Simulation summary

When CdTe, doped with 10^17.5 cm⁻³ P, grown at 480 °C with anion share 0.3 is calculated with VASP (PBEsol with hybrid band edges) (remark: in holes, at the solubility limit), the log₁₀(doping limit/cm⁻³) is 16.53. When LiYTe2 (0001) (P-3m1) (alternate slab termination) is calculated with r2SCAN+rVV10 (remark: may be polar), the surface energy is 0.91 J/m². We ran DFT-r2SCAN on epsilon1-tricopper germanide (Pmmn) and found that its net spin moment is 0.00 μB/atom. When EuSiF6 (R-3m) is calculated with DFT-r2SCAN, the crystal density is 5.21 g/cm3, the decomposition energy (negative if stable) is -55 meV atom⁻¹ and the cohesive energy E_c is 5.26 eV per atom.